## Zn2PI, sheet
DFT (PBE) results
remark: doubtful
EA: 2.65 eV

## orthorhombic Pt₂MoSi₃ in Pmc2₁, neutral platinum vacancy (5-fold site), 24-site supercell
r2SCAN meta-GGA results
DOS near EF (about ±0.4 eV): 0.195 states/eV per atom

## hcp zinc, (0001) facet, 7.4 Å thick film
MS2 results
specific surface energy: 0.49 J m-2
experiment: surface energy 0.575 J/m² (hcp, single crystal, (0001) face, cleavage)

## tetragonal zirconium trialuminide, (100) facet, 6.0 Å thick film
r2SCAN+D3(BJ) results
work function: 4.37 eV
experiment: ZrAl3 (phase not stated): work function 3.31 eV (1400 K, approximate)

## orthorhombic NbTaZr₂N₄ in Pmm2, substitutional bismuth on the niobium site, 1/4 substitution
DFT (PBEsol) results
substitution energy E_sub: 6.39 eV

## rocksalt tin selenide, (001) facet, 15.0 Å thick film
WC results
remark: doubtful: it includes the strain energy of another functional's geometry
specific surface energy: 0.26 J m-2

## rhombohedral Cd₂SSe in R3m, (112̄0) facet, 6.3 Å thick film
DFT (PBEsol) results
specific surface energy: 0.41 J m-2

## CdHfO3 in Cm, neutral Hf vacancy (7-fold site), 30-atom cell
DFT (PBEsol) results
remark: doubtful: the moment doesn't fit the electron count, so bands are partly filled on this k-mesh
total spin magnetic moment of the cell: 2.672 μB
highest spin magnetic moment among all atomic sites: 0.433 μB

## wurtzite indium antimonide, (112̄0) facet, 9.4 Å thick film
DFT (PBE) results
EA: 3.84 eV
experiment: InSb (cubic, F-43m): electron affinity 4.59 eV

## rhombohedral SnAu₅ in R32, substitutional arsenic on the tin site, 1/4 substitution
PBE+D3(BJ) results
remark: doubtful: it includes the strain energy of another functional's geometry
substitution energy E_sub: 0.68 eV

## rhombohedral indium arsenide in R3̄m, at a (111) biaxial strain of +0.8%
DFT-LDA results
DOS near EF (about ±0.4 eV): 0.530 states/eV per atom

## W₂NbTaS₈, substitutional iodine on the sulfur site (next to 1 Nb, 1 Ta and 1 W) in a sheet, 1/24 substitution
DFT (PBE) results
DOS near EF (about ±0.4 eV): 0.379 states/eV per atom

## scheelite hafnium germanate
r2SCAN meta-GGA results
remark: doubtful: it includes the strain energy of another functional's geometry
ΔEf: -2.89 eV per atom

## hexagonal boron nitride in P6̄m2, neutral nitrogen vacancy (site 1 of 2), 36-site supercell
r2SCAN+rVV10 results
average outward breathing displacement of the defect's nearest neighbours: -0.076 Å
largest displacement of a host atom: 0.076 Å

## hexagonal titanium diboride, neutral interstitial carbon, 24-atom supercell, B-rich conditions
DFT (PBE) results
ΔEf: 6.07 eV

## MgZn2Cd2O5 in Cm
DFT (PBEsol) results
ΔEf: -1.50 eV per atom

## LiAgBi2I8 in C2/m
MS2 results
remark: doubtful: it includes the strain energy of another functional's geometry
ΔEf: -0.64 eV per atom

## orthorhombic Cd₃SeTe₂ in Imm2
DFT (PBEsol) results
unit cell dimension a: 4.488 Å
lattice parameter b: 13.45 Å
unit-cell parameter c: 6.320 Å
ρ: 5.844 g/cm3
mean nearest-neighbour (NN) spacing: 2.690 Å
shortest nearest-neighbor distance: 2.633 Å

## orthorhombic TiZr₄CN₄ in Immm
PET-OMAD-S (machine-learned potential) results
ΔEf: -1.76 eV per atom

## triclinic SnSi₂S₃O₃ in P1
DFT (PBEsol) results
ΔEf: -1.39 eV per atom

## cubic InTa₄Te₄Se₄ in F4̄3m, (001) facet, 11.0 Å thick film
r2SCAN meta-GGA results
specific surface energy: 0.20 J m-2

## hexagonal Laves phase Cr₂Hf, (101̄0) facet, 4.3 Å thick film
DFT (PBEsol) results
DOS near EF (about ±0.2 eV): 1.396 states/eV per atom

## PdNiSi2 in Pmn21, (010) surface, 21.5 Å film
vdW-DF2 results
work function: 4.80 eV

## orthorhombic Hg₂SrSi₂ in Imm2, substitutional aluminum on the silicon site (5-fold site), 7.14% Al-doped, at a (001) biaxial strain of -1.2% (ordered structure's axes)
DFT (PBE) results
DOS near EF (about ±0.4 eV): 0.296 states/eV per atom